RPBE//rev-vdW-DF2 predicts that the dissociation of adsorbed Ru(CH$_{2}$CHCHCH$_{2}$)(CO)$_{3}$ into adsorbed Ru(CH$_{2}$CHCHCH)(CO)$_{3}$ and H on Ru(0001) (remark: this method puts whole depositions too far uphill) has a Δ$_{r}$E for separately adsorbed species of -0.28 eV.
r2SCAN+rVV10//rev-vdW-DF2 gives the dissociation of adsorbed CH$_{2}$NH into adsorbed CH$_{2}$N and H on Mo(110) (remark: not checked against measurements) a Δ$_{r}$E for separately adsorbed species of -0.60 eV.